Calculated properties

* zirconium germanate (space group #65): DFT-PBE lowest optical phonon at the zone centre (negative if imaginary) 132.0 cm⁻¹
* CoPt2Fe (space group R-3m): PET-OMat-S (machine-learned potential) lowest optical phonon at the zone centre (negative if imaginary) 53.95 cm⁻¹
* AlGaCO (space group #186), at the lattice parameters of InAlCO: MACE-MPA-0 (machine-learned potential) lowest optical phonon at the zone centre (negative if imaginary) -95.50 cm⁻¹
* ordered InP0.5As0.5 (space group #115), biaxially strained by +1.2% in the (001) plane: GFN1-xTB (tight binding) lowest optical phonon at the zone centre (negative if imaginary) 36.16 cm⁻¹
* AlGaNAs (space group #156): DFT-PBE (remark: doubtful: differences from other cells or methods may come from unequal k-meshes, smearings or other settings) lowest optical phonon at the zone centre (negative if imaginary) 85.95 cm⁻¹
* Sn5MgO6 (space group #99): MACE-MPA-0+D3(BJ) (machine-learned potential) lowest optical phonon at the zone centre (negative if imaginary) 28.22 cm⁻¹
* RuZrSiN (space group #160): DFT (LDA) lowest optical phonon at the zone centre (negative if imaginary) 107.4 cm⁻¹
* Al3Zn (space group Pm-3m): DFT-PBEsol lowest optical phonon at the zone centre (negative if imaginary) 130.6 cm⁻¹
* Sc3InN4 (space group Pm-3m), -0.8% biaxial strain in the (001) plane: DFT-PBE lowest optical phonon at the zone centre (negative if imaginary) 153.2 cm⁻¹
* Co3Cu5 (space group #229): EAM (force field) lowest optical phonon at the zone centre (negative if imaginary) -47.73 cm⁻¹
* ordered Cd0.2Hg0.4Zn0.4Te (space group #44), +2.25% axial strain in the [100] direction: DFT-r2SCAN lowest optical phonon at the zone centre (negative if imaginary) 15.95 cm⁻¹
* CoLa2SiO6 (space group #123): PET-OMat-S (machine-learned potential) lowest optical phonon at the zone centre (negative if imaginary) -51.58 cm⁻¹
* tetragonal barium titanate (space group #99), +1% uniaxial deformation along [001], cell otherwise fixed: MACE-MPA-0 (machine-learned potential) lowest optical phonon at the zone centre (negative if imaginary) -146.7 cm⁻¹
* ordered Cd0.5Hg0.5S (space group #31): PBEsol+D3 lowest optical phonon at the zone centre (negative if imaginary) 17.01 cm⁻¹
* VGaC2 (space group #160): DFT-PBE lowest optical phonon at the zone centre (negative if imaginary) 153.6 cm⁻¹
* chalcopyrite magnesium silicon nitride, biaxially strained by -3.6% in the (001) plane: DFT-PBEsol lowest optical phonon at the zone centre (negative if imaginary) 301.3 cm⁻¹
* ordered AlSe0.5S0.5 (space group #187), under 4 GPa: PBE+D3(BJ) lowest optical phonon at the zone centre (negative if imaginary) 43.48 cm⁻¹, mean electronic relative permittivity 7.270
* cubic lead zirconate, under 6 GPa: DFT-PBEsol lowest optical phonon at the zone centre (negative if imaginary) -138.4 cm⁻¹
* Ba2ZrTiO6 (space group Fm-3m): DFT-PBEsol lowest optical phonon at the zone centre (negative if imaginary) 119.1 cm⁻¹, mean electronic relative permittivity 5.700, long-wavelength refractive index (mean over directions) 2.387, birefringence (extraordinary less ordinary index) 0.000
* NiHfSi4 (space group #166): MACE-MPA-0 (machine-learned potential) lowest optical phonon at the zone centre (negative if imaginary) 96.21 cm⁻¹
* wurtzite cadmium selenide (space group #186), +2% uniaxial deformation along [0001], cell otherwise fixed: DFT-PBE lowest optical phonon at the zone centre (negative if imaginary) 36.44 cm⁻¹
* ordered Ga0.4Al0.6As (space group #160): GFN1-xTB (tight binding) lowest optical phonon at the zone centre (negative if imaginary) 34.69 cm⁻¹
* cobalt(II) bromide, 2D form: DFT-PBE (remark: not the ground state; doubtful) lowest optical phonon at the zone centre (negative if imaginary) 36.58 cm⁻¹
* Mn4HfSc (space group #216): PET-OMat-S (machine-learned potential) lowest optical phonon at the zone centre (negative if imaginary) 131.5 cm⁻¹
* SnHfGe2O8 (space group #35), biaxially strained by +0.75% in the (001) plane: DFT-PBEsol lowest optical phonon at the zone centre (negative if imaginary) 97.18 cm⁻¹, mean electronic relative permittivity 4.638, long-wavelength refractive index (mean over directions) 2.154
* BeBaTe2 (space group #166): revPBE (remark: doubtful) lowest optical phonon at the zone centre (negative if imaginary) 77.89 cm⁻¹
* NbP (space group I41md), at 2.5 GPa: MACE-MPA-0 (machine-learned potential) lowest optical phonon at the zone centre (negative if imaginary) 143.3 cm⁻¹
* ordered Mg0.5Hg0.5Se0.75Te0.25 (space group #156): PET-MAD-S 1.6 (machine-learned potential) lowest optical phonon at the zone centre (negative if imaginary) 19.54 cm⁻¹
* PbSi3C4 (space group Amm2): DFT-PBEsol lowest optical phonon at the zone centre (negative if imaginary) 118.5 cm⁻¹
* Al2Y3InN6 (space group #156): PET-MAD-S 1.6 (machine-learned potential) lowest optical phonon at the zone centre (negative if imaginary) 52.19 cm⁻¹
* tin carbide (space group #194): rev-vdW-DF2 lowest optical phonon at the zone centre (negative if imaginary) -46.72 cm⁻¹
* Ca3CTe (space group #221), -2.25% axial strain in the [001] direction: DFT-PBEsol lowest optical phonon at the zone centre (negative if imaginary) 77.38 cm⁻¹